crystal	space group	system	method	remark	result
In2Al3P4Sb	R3m	-1% isotropic strain within the (11-20) plane	PET-OMat-S (machine-learned potential)	-	frequency of the lowest Γ-point optical mode (negative values denote imaginary frequencies) 39.42 cm-1
TaTiAu8	Cmmm	-	HSE06 hybrid DFT	-	DOS within ~0.2 eV of EF 0.398 states/eV per atom
CsAgAlF6	C2	with the lattice vectors of RbAgAlF6	DFT-LDA	-	DOS within ~0.2 eV of EF 0.798 states/eV per atom
CoAlSb	F-43m	-	DFT-LDA	-	frequency of the lowest Γ-point optical mode (negative values denote imaginary frequencies) 226.2 cm-1
LiZrPdAl	F-43m	-	DFT (PBEsol)	-	hole effective mass (harmonic mean over directions) 0.887 mₑ; Hill-averaged shear modulus GH 70.63 GPa; Young's modulus (Voigt–Reuss–Hill average) 177.8 GPa; C11 181.8 GPa; C12 93.40 GPa
Na3SeF	Pm-3m	-	DFT (PBEsol)	-	average volume per atom 18.1 Å3/atom
Pt3Pd3Ag3InGa2	Cmm2	-	optB88-vdW	-	DOS within ~0.4 eV of EF 0.284 states/eV per atom
In4C2SSe	I-4	-	PET-OMAD-S (machine-learned potential)	without LO-TO splitting	highest phonon wavenumber at q = 0 (without LO–TO splitting) 617 cm-1